Simulation summary

methylated amorphous SiO2 with 2.8 Si-CH3/nm² and 1.4 OH/nm² (model of SiOCH), reaction O-H* + Ru(PhEt)(Et-chd) → O-Ru(PhEt)(Et-chd·H)* (Ru(PhEt)(Et-chd) = (1-ethyl-1,4-cyclohexadiene)(ethylbenzene)ruthenium) at a full inhibitor layer of acetic acid (bound by AcOH + OH* → C2H3O2* + H2O; 0.7 per nm²), 1.45 nm² cell, gas at 10 Pa by transition-state theory on optB88-vdW//r²SCAN+rVV10 (remark: not checked against measurements; crowded by its periodic images; one patch of a glass that a learned potential made; the product can fall back, so it assumes a further step that takes 1 s; the slab may have a lower form; with estimated vibrations) → log10 of the net rate per site in s⁻¹ at 150 °C, for this reaction in the absence of competing ones -15.3, log10 of the net rate per site in s⁻¹ at 250 °C, for this reaction in the absence of competing ones -15.5, log10 of the net rate per site in s⁻¹ at 350 °C, for this reaction in the absence of competing ones -15.6